Simulation summary

Calculations on orthorhombic Li4B3C5 (Pmm2, No. 25) with DFT-PBEsol yield a ΔEf of -0.28 eV per atom.
Calculations on cubic Pb2NaIO6 (Fm-3m, No. 225) with DFT-r2SCAN yield a ΔEf of -1.04 eV per atom.
Calculations on rhombohedral In2Pd3S2 (R-3m, No. 166) with DFT-r2SCAN yield a ΔEf of -0.54 eV per atom.
With DFT-r2SCAN, we obtain for orthorhombic AlZrMgB6 (Pbam, No. 55) a ΔEf of -0.44 eV per atom.
Calculations on tetragonal Al11Ga2CoSc (P4mm, No. 99) with DFT-PBEsol yield a ΔEf of -0.21 eV per atom.
Calculations on tetragonal Ta2TiO4N2 (P4_2/mnm, No. 136) with DFT-r2SCAN yield a ΔEf of -2.46 eV per atom.
Calculations on tetragonal Cr3N2 (I4/mmm, No. 139) with DFT-r2SCAN yield a ΔEf of -0.61 eV per atom.
Calculations on cubic AlY4S3 (Pm-3m, No. 221) with DFT-r2SCAN yield a ΔEf of -1.79 eV per atom.
Calculations on tetragonal Nb12Ta6Bi4O13 (P4mm, No. 99) with DFT-r2SCAN yield a ΔEf of -1.56 eV per atom.
Calculations on tetragonal BeAg2SiO4 (I-4, No. 82) with DFT-PBEsol yield a ΔEf of -1.76 eV per atom.
Calculations on NbBe2C2 (P63/mmc) with DFT-r2SCAN yield a ΔEf of -0.36 eV per atom.
Calculations on triclinic Ir8Bi3Sb5Se6S2 (P1, No. 1) with DFT-r2SCAN yield a ΔEf of -0.45 eV per atom.
With DFT-r2SCAN, we obtain for trigonal Li5C16F3 (P321, No. 150) a ΔEf of -0.78 eV per atom.
Calculations on monoclinic MgCaN (C2/m, No. 12) with DFT-r2SCAN yield a ΔEf of -0.79 eV per atom.
With r²SCAN+rVV10, we obtain for Cu3GeS4 (I-42m) a ΔEf of -0.43 eV per atom.
Calculations on tetragonal MoHf4N2 (I4/mmm, No. 139) with DFT-PBEsol yield a ΔEf of -1.13 eV per atom.
Calculations on orthorhombic CoMnP4 (P2_12_12, No. 18) with DFT-r2SCAN yield a ΔEf of -0.43 eV per atom.
With DFT-r2SCAN, we obtain for triclinic Sc4PdLi2Si8O24 (P-1, No. 2) a ΔEf of -3.04 eV per atom.
Measurements on Ca2Pb (Pnma) find a formation enthalpy of -212 kJ/mol (298 K). With r²SCAN+rVV10, we obtain for Ca2Pb (Pnma) a ΔEf of -0.71 eV per atom.
Calculations on HfTaIr2SnBi (P-4m2) with DFT-r2SCAN yield a ΔEf of -0.64 eV per atom.
With DFT-r2SCAN, we obtain for Co5Pt2 (C2/m) a ΔEf of -0.07 eV per atom.
Calculations on monoclinic MnNiBiTlO6 (Pc, No. 7) with r²SCAN+U yield a ΔEf of -1.36 eV per atom.
Calculations on orthorhombic SnHfO4 (Cmmm, No. 65) with DFT-r2SCAN yield a ΔEf of -2.81 eV per atom.
With DFT-r2SCAN, we obtain for tetragonal Si5Se6S4 (I-4, No. 82) a ΔEf of -0.59 eV per atom.
Calculations on orthorhombic Be2CuNi2Sc (Cmmm, No. 65) with DFT-r2SCAN yield a ΔEf of -0.36 eV per atom.
When HgS (phase not stated) is measured, the formation enthalpy is -58.2 kJ/mol (298 K). Calculations on hexagonal mercury sulfide (P6_3/mmc, No. 194) with r²SCAN+D4 yield a ΔEf of -0.13 eV per atom.
Calculations on tetragonal Ti2HfSrO7 (I-4m2, No. 119) with DFT-r2SCAN yield a ΔEf of -3.45 eV per atom.
Calculations on triclinic Co5CaO10 (P-1, No. 2) with r²SCAN+U yield a ΔEf of -1.33 eV per atom.
Experiment gives Cu2Mg (Fd-3m) a formation enthalpy of -33.55 kJ/mol, or -0.1159 eV/atom (298 K). With DFT-r2SCAN, we obtain for cubic Cu2Mg (Fd-3m, No. 227) a ΔEf of -0.13 eV per atom.
Calculations on monoclinic ZnCd2HgAs4 (P2_1, No. 4) with DFT-HSE06 yield a ΔEf of -0.09 eV per atom.
In experiments on YC2 (I4/mmm), the formation enthalpy is -105 kJ/mol, or -0.3628 eV/atom (298 K, solid-state galvanic cell). With rev-vdW-DF2, we obtain for tetragonal yttrium dicarbide (I4/mmm, No. 139) a ΔEf of -0.32 eV per atom.
Calculations on monoclinic Bi3LaSr3 (Cc, No. 9) with r²SCAN+rVV10 yield a ΔEf of -1.20 eV per atom.